ScPd2Ge (Cmcm) | r2SCAN | Sc 3d orbital occupancy per atom 1.7 | normalized first moment of the occupied Sc 3d projected density of states about EF -2.26 eV | Pd 4d orbital occupancy per atom 9.3 | normalized first moment of the occupied Pd 4d projected density of states about EF -3.61 eV | Ge 4s orbital occupancy per atom 1.4 | normalized first moment of the occupied Ge 4s projected density of states about EF -9.28 eV
MgRh2Bi (P4/mmm) | r2SCAN | mean interband ε″ (800–2500 nm) 22
Li2BeSiS4 (I-4) | r²SCAN shifted to the HSE06 gap | refractive index n (λ → ∞) 2.12 | high-frequency dielectric constant ε∞ 4.48 | index of refraction at 589 nm 2.18 | Δn (long-wavelength limit) 0.008 | 589 nm birefringence 0.012 | Abbe number 26
AuCr2Se4 (Fd-3m) | r2SCAN | magnetic moment 0.78 Bohr magnetons per atom